Computed values

Crystal & Symmetry & Case & Theory & 193 nm extinction ratio as a wire-grid polarizer [dB] & TM transmittance of the wire-grid polarizer at 193 nm [%] \\
\hline
CdIn7Ga2ON9 & P1 & gap: HSE06, wavelength: 193, period: 100, width: 28, height: 150 & Meep, on r²SCAN with the gap of HSE06 & 46.6 & 33 \\